Calculated properties

MACE-MPA-0 (machine-learned potential) gives HfTi4MoSi4 (P4/m) (+2.4% uniaxial strain along [110], other dimensions held) a strain energy Es of 8.114 meV atom⁻¹ and a uniaxial stress σ (positive in tension) of 6.809 GPa.
GW (G0W0@r2SCAN) predicts that triclinic C11H17NS3 (#1) has a calculated Eg (direct) of 5.884 eV.
DFT-LDA predicts that orthorhombic Zr2CoNi (#38) has a density of electronic states g(E) within roughly 0.2 eV on either side of the Fermi level of 0.844 states/eV per atom and a mean carrier speed at the Fermi energy of 3.037 10⁵ m/s.
LAK predicts that monoclinic Ge6Si5C3 (#8) (+2% uniaxial strain along [001]) has a density of electronic states g(E) within roughly 0.4 eV on either side of the Fermi level of 0.036 states/eV per atom.
DFT (PBEsol) predicts that tetragonal WRu2Ga (#123) (remark: without LO-TO splitting) has a highest-frequency Γ mode without LO–TO splitting of 228 cm-1.
HSE06+D3(BJ) gives triclinic C24H12B2N4S4 (#2) (at 1 GPa) (remark: without LO-TO splitting) a highest-frequency Γ mode without LO–TO splitting of 3248 cm-1.
HSE06 hybrid DFT predicts that orthorhombic Sr2TiSnO6 (#25) has a calculated band gap of 3.96 eV.
HSE06+BSE gives rhombohedral MgGeN2 (#166) (+1% uniaxial strain along [1-100]) a BSE refractive index at 589 nm of 2.508.
r2SCAN meta-GGA predicts that tetragonal HfMn2P2 (#139) has a K0 of 220 GPa.
r2SCAN-L gives an isolated sheet of Sn2SeTe (-1.2% biaxial strain in its plane) an ionisation energy of 3.98 eV.
DFT-LDA predicts that Nb5Mo3 (P4/mmm) (at 20 GPa) has a calculated band gap of 0.00 eV.
PET-OMAD-S+D3(BJ) (machine-learned potential) gives triclinic H3Te2 (#1) an average volume per atom of 16.2 Å³/atom.